Compound  Space group  System  Method  Remark  Result
aqueous conversion of [Co(C4H4O5)(H2O)3] (octahedral, quartet, ligand bound by 1 alcohol OH and 2 carboxyl O, protonated at coordinated alcohol O) to [Co(C4H4O5)(H2O)5] (octahedral, quartet, ligand bound by 1 carboxyl O, protonated at alcohol O)  -  balanced by liquid water; ligand, in any protonation state: L-malate  LC-ωPBE-D3(BJ)/SMD//B3LYP-D4 with no outer waters  not checked against measurements  standard Gibbs energy change at 25 °C 21.3 kJ/mol
am-Ga<sub>2</sub>O<sub>3</sub>  -  O atom (bonded to 3 Ga; 2.85 Å from the defect) at an O vacancy holding two H (charge +2; as one H on metal and a hydroxyl; the missing O was bonded to 3 Ga; nearest metals Ga at 1.8 Å, Ga at 1.9 Å, Ga at 2.2 Å, Ga at 2.8 Å and Ga at 2.9 Å)  LAK on r²SCAN geometries  such values missed their lab check; a learned potential made the glass  quadrupole coupling C_Q of ¹⁷O 5.88 MHz
hydroxylated bixbyite In2O3(111), with 3.4 bridging OH per nm²  -  reaction OH* + EtSH → SEt* + H2O (surface group's replacement), 1.78 nm² cell  r²SCAN+rVV10  -  zero-point correction to the adsorption energy before reaction 0.03 eV; zero-point correction to the reaction energy (from the separated reactants to the separated products) 0.00 eV
gas-phase insertion reaction of SiCl<sub>2</sub> with NbBr<sub>5</sub> giving Nb(SiBrCl<sub>2</sub>)Br<sub>4</sub>  -  -  ωB97X-D3(BJ)  -  reaction entropy at 298 K and 1 bar -179.5 J/(mol K); zero-point contribution to the reaction enthalpy 6.5 kJ/mol
the aqueous cleavage of the Si-O bond of Si(OH)3-OAl(OH)2(H2O) (a cluster model of a silicate of Al) by water (helped by H3PO4)  -  3 further explicit waters, etchant at 1 mol/L, associative path  ωB97M-V/SMD//B3LYP-D4  this method missed its lab check; includes the metal's uptake of water; the metal may hold too few waters; forms with a further bridge, which can be much lower, were left out  Gibbs energy of the fourth transition state relative to the separated reactants (Si-O breaks, 25 °C) 57.6 kJ/mol; Gibbs energy of the product complex relative to the separated reactants (25 °C) 23.4 kJ/mol
gaseous ethoxytrimethylsilane (SiMe3(OEt))  -  C atom (bonded to 3 H and Si; one of 3 alike), free gas-phase molecule  PBEsol ΔSCF on r²SCAN+rVV10 geometries  -  core-level C 1s binding energy (from the vacuum level, calibrated to one measured line) 289.84 eV; core-level C 1s binding-energy shift (relative to C bonded to 4 H in gaseous CH4) -1.00 eV
water-induced Ge–H bond rupture in GeH(SiH<sub>3</sub>)F–H, a cluster model for SiGe, in aqueous solution  -  associative mechanism, in pure water, 3 extra water molecules treated explicitly  DLPNO-CCSD(T)/CBS//B3LYP-D4 plus ωB97M-V/SMD solvation  this method missed its lab check; no saddle was found, so a constrained structure stands in for it  Gibbs energy of the first transition state relative to the separated reactants (Ge-O forms, 25 °C) 25.1 kJ/mol
breakup of an adsorbed O<sub>2</sub> molecule into 2 surface-bound oxygen atoms on the Si-terminated (011) face of IrSi (unit cell edges b < a < c)  -  -  harmonic transition-state theory on r²SCAN+rVV10//rev-vdW-DF2  the same calculation in rev-vdW-DF2 missed its lab check on barriers; it probably has a faster way to split  log10 of the forward rate constant in s⁻¹ (200 °C) 12.6; log10 of the forward rate constant in s⁻¹ (300 °C) 12.7; log10 of the forward rate constant in s⁻¹ (400 °C) 12.8; log10 of the backward rate constant in s⁻¹ (300 °C, per site at unit coverages) -9.2; log10 of the reaction probability per collision from the gas (300 °C) 0.0
OH-functionalized amorphous Ta<sub>2</sub>O<sub>5</sub> (4.7 groups/nm²)  -  reaction O-H* + HfCl4 → O-HfCl3* + HCl (first ligand exchange), calculated in a cell of 1.27 square nanometers  transition-state theory on r²SCAN+rVV10  this method missed its lab check on barriers; one patch of a glass that a learned potential made  log10 of the rate constant of crossing the barrier in s⁻¹ (from the adsorbed state, 100 °C) 4.0; log10 of the rate constant of crossing the barrier in s⁻¹ (from the adsorbed state, 200 °C) 6.1; log10 of the rate constant of crossing the barrier in s⁻¹ (from the adsorbed state, 300 °C) 7.4; log10 of the rate constant of crossing the barrier in s⁻¹ (from the adsorbed state, 400 °C) 8.4
alpha-GeTe  -  Ag interstitial  HSE06  -  distance from the Ag atom to its nearest neighbour, Te (charge +1) 2.79 Å; distance from the Ag atom to its nearest neighbour, Ge (charge -1) 2.51 Å
low-density non-crystalline InGaZnO<sub>4</sub> (mass density 5.24 g/cm³)  -  Ga atom (neighbours O at 1.82, 1.83, 1.88 and 1.89 Å; nearest metal Zn at 3.16 Å; 4.67 Å from the defect) at an O vacancy (charge +1; the missing O was bonded to 1 Ga and 2 Zn; nearest metals Ga at 1.8 Å, Zn at 2.0 Å, Zn at 2.2 Å, Zn at 3.0 Å and Ga at 3.6 Å)  r2SCAN  a learned potential made the glass; this form is never the stable one in HSE06  net s spin on the atom (in its PAW sphere) 0.004 electrons; net p spin on the atom (in its PAW sphere) 0.005 electrons; net d spin on the atom (in its PAW sphere) 0.001 electrons
free-standing (111) slab of monoclinic (P21/c) Hf<sub>0.5</sub>Zr<sub>0.5</sub>O<sub>2</sub> with 5 cation layers  -  cations ordered in alternating Hf and Zr planes, 4 HF per surface, in-plane cell area 49 Å²  r²SCAN+rVV10  not checked against measurements; sensitive to the arrangement of H  change from the bulk in the spacing between cation layers 1 and 2 (counted from the face with the higher vacuum level) 0.2 %; change from the bulk in the spacing between cation layers 2 and 3 (counted from the face with the higher vacuum level) 0.3 %; change from the bulk in the spacing between cation layers 3 and 4 (counted from the face with the higher vacuum level) 0.3 %; change from the bulk in the spacing between cation layers 4 and 5 (counted from the face with the higher vacuum level) 0.3 %
an adlayer of CH on Si/Ti-terminated C54-TiSi2(131) (axes a < b < c)  -  1.11 nm² cell  rev-vdW-DF2  not checked against measurements  mean formation energy per adsorbate (0.9 per nm², against CH4(g) and H2(g)) 0.79 eV; mean formation energy per adsorbate (3.6 per nm², against CH4(g) and H2(g)) 0.85 eV; mean formation energy per adsorbate (5.4 per nm², against CH4(g) and H2(g)) 0.91 eV; mean formation energy per adsorbate (7.2 per nm², against CH4(g) and H2(g)) 0.98 eV; mean formation energy per adsorbate (9.0 per nm², against CH4(g) and H2(g)) 1.10 eV
1e⁻/1H⁺ reduction of [Ru(OH)<sub>2</sub>(H<sub>2</sub>O)<sub>4</sub>]⁺(aq) to [Ru(OH)(H<sub>2</sub>O)<sub>5</sub>]⁺(aq)  -  -  ωB97M-V/C-PCM//B3LYP-D4 with no outer waters  the same calculation in ωB97M-V/SMD missed its lab check  standard reduction potential vs SHE 0.22 V
hexagonal close-packed Os  -  -  RPBE + Boltzmann transport with electron-phonon scattering  -  phonon-limited resistivity at 295 K (along a) 9.03 μΩ cm; phonon-limited resistivity at 295 K (along c) 6.10 μΩ cm; phonon-limited resistivity at 295 K (from the conductivity's mean over directions) 7.79 μΩ cm; electron mean free path at 295 K, as ρλ over the phonon-limited resistivity 7.29 nm
Y/F co-substituted polar orthorhombic ZrO<sub>2</sub>, Y at 3.12% of the cation sublattice and F at 1.56% of the anion sublattice  -  zero stress, one Zr<sub>31</sub>YO<sub>63</sub>F special quasirandom structure (SQS)  HSE06 on r²SCAN+rVV10 geometries  not checked against measurements  computed band gap (counting any defect levels) 5.53 eV
dissociative ionization of gas-phase CF<sub>3</sub>SF<sub>5</sub> by electron impact to give SF<sub>5</sub>CF<sub>2</sub>⁺ + F + 2e⁻  -  parent molecule: trifluoromethylsulfur pentafluoride  r²SCAN-D4//ωB97X-D3(BJ)  not checked against measurements  thermochemical threshold energy at 0 K 14.28 eV
free-standing cubic (P-43m) HfO<sub>2</sub>(111) slab with 5 cation layers  -  each face with 2 O exchanged for NH per 44 Å²  r²SCAN+rVV10  not checked against measurements; the film left that phase as it relaxed, and what it became depends on the search; sensitive to the arrangement of H  spacing between cation layers 1 and 2 (counted from the face with the higher vacuum level) 2.917 Å; spacing between cation layers 2 and 3 (counted from the face with the higher vacuum level) 2.978 Å; spacing between cation layers 3 and 4 (counted from the face with the higher vacuum level) 2.970 Å; spacing between cation layers 4 and 5 (counted from the face with the higher vacuum level) 2.967 Å
monoclinic ZrO<sub>2</sub>  P2<sub>1</sub>/c, #14  Mo incorporated on the Zr sublattice, total spin moment of 0 μB in the +2 charge state and 1 μB in the +1 charge state  r2SCAN  this method missed its lab check  transition level above valence band (+2/+1) 1.60 eV; transition level below conduction band (+2/+1) 2.55 eV
clean GaAs(001)-β2(2×4)  -  reaction Zn(CH3)2(g) → ZnCH3* + CH3* (dissociative adsorption; ZnCH3 goes to the As atom and CH3 to the Ga atom) at a threefold atom at the trench's edge and the dimer atom that it bears (bare Ga and bare As), cell cross-section 2.55 nm² parallel to the surface  r²SCAN+rVV10  -  zero-point correction to the adsorption energy before reaction 0.02 eV; zero-point correction to the reaction energy (from the separated reactants to the product) 0.05 eV
(101) surface of α-cristobalite SiO<sub>2</sub> with a single-silanol density of 4.9 nm⁻²  -  adsorbed product of the step O-SiMe3* + H → O-SiMe2(CH2)* + H2 (earlier: SiMe3(NMe2) binds at O-H and loses NMe2 as HNMe2), adsorbate coverage of 0.61 per nm²  r²SCAN on r²SCAN+rVV10 geometries  the product may have lower forms  shift of the vacuum level by the adsorbate (relative to the adsorbate-free surface) -0.31 eV
clean Mo(110)  -  reaction Mo(CO)6 → Mo(CO)5* + CO* (dissociative adsorption), cell cross-section 1.12 nm² parallel to the surface  r²SCAN+rVV10  -  zero-point correction to the reaction energy (from the separated reactants to the product) -0.10 eV
interfacial C in the Ru(0001)/β-Si<sub>3</sub>N<sub>4</sub>(0001) coincidence-lattice supercell  -  A = 1.58 nm² per solute, coincidence lattice of 25:3 surface meshes, azimuthal rotation 30°, Si<sub>3</sub>N<sub>4</sub> strained by 2.6% and 2.6%  PBEsol  the same calculation in r2SCAN missed its lab check; an idealized interface, with no sites tried inside the Si3N4  Rice-Wang change in the work of separation per solute atom (negative if embrittling) (solute on the Ru fracture surface) -0.44 eV
sphalerite-structure GaN:(Mg,Nb) with 33.3 at.% Mg and 16.7 at.% Nb relative to all cations  -  zero stress, one Ga<sub>24</sub>Mg<sub>16</sub>Nb<sub>8</sub>N<sub>48</sub> special quasirandom structure (SQS)  r²SCAN+rVV10  -  effective coordination number of N 3.8; mean bond length of N 1.983 Å
single V atom on freestanding 1H-MoS<sub>2</sub> monolayer with two adjacent S vacancies in the top S layer  -  adsorbed from above, 79-atom sheet supercell  HSE06+rVV10 on r²SCAN+rVV10 geometries  -  highest filled level relative to the vacuum (on the atom's side) -5.90 eV; lowest empty level relative to the vacuum (on the atom's side) -4.54 eV
anatase TiO<sub>2</sub> co-doped with 1 Ba and 2 Ta on Ti sites per 8 formula units  -  most stable arrangement identified, P2 cell fully relaxed at 0 GPa, ideal anatase axis convention with a ≤ b  PBEsol  the same calculation in r2SCAN+rVV10 missed its lab check  soft-mode frequency along a 104 cm-1; soft-mode frequency along b 104 cm-1; soft-mode frequency along c 251 cm-1; soft-mode share of the ionic permittivity along a 0.17; soft-mode share of the ionic permittivity along b 0.17; soft-mode share of the ionic permittivity along c 0.33
gaseous Ta(allyl)Cl4  -  name: (allyl)tetrachlorotantalum  binary-encounter-Bethe (BEB) theory on Hartree-Fock orbitals with an ωB97M-V threshold  not checked against measurements; Hartree-Fock's electronic state may differ from DFT's  electron-impact ionization rate coefficient (Maxwellian electrons, kT = 2 eV) 3.9e-16 m³/s; electron-impact ionization rate coefficient (Maxwellian electrons, kT = 3 eV) 3.7e-15 m³/s; electron-impact ionization rate coefficient (Maxwellian electrons, kT = 5 eV) 2.7e-14 m³/s; electron-impact ionization rate coefficient (Maxwellian electrons, kT = 10 eV) 1.5e-13 m³/s
one W adatom at the triangular-microfaceted B step of the Pt(111) surface  -  -  PBEsol  the same calculation in r2SCAN+rVV10 missed its lab check on metal adatoms; the adatom is metastable, as it's lower once it enters or rearranges the surface  adsorption energy at the step's foot, from the free atom (negative if bound) -8.354 eV
a-In-Zn-O (cation ratio In:Zn = 1:1)  -  O atom (neighbours Zn at 1.93 Å (which has 4 O), Zn at 1.97 Å (3 O), In at 2.18 Å (5 O), In at 2.34 Å (5 O); 2.77 Å from the defect) at an O vacancy (charge 0; the missing O was bonded to 2 In and 1 Zn; nearest metals Zn at 1.7 Å, In at 1.7 Å, In at 2.1 Å, In at 3.2 Å and In at 3.4 Å)  LAK with a full core hole on r²SCAN geometries  such values missed their lab check; a learned potential made the glass  shift of the onset of the O K-edge absorption (relative to the same atom without the defect) -0.19 eV; shift of the centroid of the O K-edge absorption (relative to the same atom without the defect) -0.06 eV
fluorite-type CoSi2  Fm-3m  Al on Si's site  PBEsol  not checked against measurements  change in formation energy at a hydrostatic volume change of -1.5% 55 meV; change in formation energy at a hydrostatic volume change of +1.5% -55 meV; change in formation energy at -2% biaxial strain in the (001) plane 56 meV; change in formation energy at +2% biaxial strain in the (001) plane -53 meV; change in formation energy at -1% strain under uniaxial stress along [100] 9 meV; change in formation energy at +1% strain under uniaxial stress along [100] -9 meV
gaseous SiF2(hfac)  -  name: difluoro(hexafluoroacetylacetonato)silicon  ωB97M-V//ωB97X-D3(BJ)  not checked against measurements  adiabatic ionization energy 7.97 eV
sinoite (Si<sub>2</sub>ON<sub>2</sub>)  -  Ge incorporated on the Si sublattice, chemical potentials referenced to the elemental phases  rev-vdW-DF2 with HSE06 band edges  not checked against measurements  formation energy with Fermi level in mid gap 3.01 eV; most stable charge with Fermi level in mid gap 0.00 e